## 4H-silicon carbide (P6₃mc), H-for-C substitution, 4H structure, H off-center at the quasicubic C site, 1×10²⁰ defects per cm³ in the -1 charge state, ignoring scattering by free carriers, averaged over crystal directions
HSE06 (partly with r2SCAN force constants) + T-matrix and Boltzmann transport results
remark: the same calculation in r2SCAN missed its lab check on dopants that give free carriers; from a small supercell, whose images affect the defect strongly; rough, as an atom is too loosely held to be harmonic
lattice thermal conductivity at 300 K (with only the defect's mass change): 449 W/(m K)

## rhombohedral ZnInGaO₄ (indium gallium zinc oxide) (R3m), Ag-for-Zn substitution, modeled as ordered, 1 x 10^20 defects per cm^3 of charge +1, ignoring phonon scattering by free carriers, mean over all directions
r2SCAN + T-matrix and Boltzmann transport results
remark: this method missed its lab check on dopants that give free carriers; the real, disordered material conducts heat much less well
lattice thermal conductivity at 300 K (with only the defect's mass change): 22.2 W/(m K)